Calculated properties

At the PET-OMat-S (machine-learned potential) level, Pt5ZnSi in P4/mmm shows a formation energy of -0.49 eV/atom.
According to LDA, tetragonal Pd2Pt2Al in I4/mmm, no. 139 ([100] axis strained uniaxially by +1%) has a density of states within about 0.2 eV of the Fermi level of 0.999 states/eV per atom.